First-principles data

CrNb$_9$O$_6$ (P4mm, No. 99) was studied in r2SCAN meta-GGA, where its V/N equals 13.8 Å³/atom.
Within r2SCAN meta-GGA, MgSi$_2$CN$_2$ (Cc, No. 9) is found to have a net magnetization of 0.00 Bohr magnetons per atom.
Li$_2$VF$_6$ (P4$_2$/mnm, No. 136) was studied in r2SCAN+U, where its calculated energy gap equals 1.48 eV.
Mg$_2$V$_3$S$_5$ (P$\bar{3}$m1, No. 164) was studied in HSE06 hybrid DFT, where its calculated E$_g$ (direct) equals 3.00 eV.
Within G0W0@r2SCAN (with r2SCAN's spin-orbit coupling added), MgAl$_2$SbAsSe$_4$ (R$\bar{3}$m, No. 166) is found to have a calculated G0W0+SOC direct band gap of 0.94 eV and a calculated G₀W₀+SOC gap difference E$_g$(direct) − E$_g$(fundamental) of 0.48 eV.
Pd$_6$Cu$_7$ (P6$_3$/mmc, No. 194) was studied in r2SCAN+DMFT at 600 K with a fixed double counting, paramagnetic, where its gap in the paramagnetic DMFT spectral function equals 0.0 eV, its DMFT mass enhancement equals 1.00, its γ per formula unit (DMFT) equals 5.3 mJ/(mol K²), its max. local √⟨m_z²⟩ (DMFT) equals 0.55 μB and its maximum persistent local moment μ$_{loc}$ (one Cartesian component, paramagnetic DMFT) equals 0.00 μB.
Within r2SCAN meta-GGA, BaMn$_2$SbP (I4mm, No. 107) is found to have a G of 28 GPa and a modulus of elasticity of 69 GPa.
Within r2SCAN meta-GGA, Mn$_2$FeP (Pmmm, No. 47) is found to have a net magnetization of 0.56 Bohr magnetons per atom.